DFT results

SiH3(NMe2) adsorbed on bare Re(0001), coverage 0.95 per nm², intact by r²SCAN+rVV10 => shortest Si-Re bond length between adsorbate and surface 2.46 angstrom, shortest N-Re bond length between adsorbate and surface 2.30 angstrom, shortest H-Re bond length between adsorbate and surface 1.77 angstrom, largest adsorption-induced change in Si-H bond length 0.266 angstrom, largest adsorption-induced change in Si-N bond length 0.099 angstrom, largest adsorption-induced change in C-N bond length 0.023 angstrom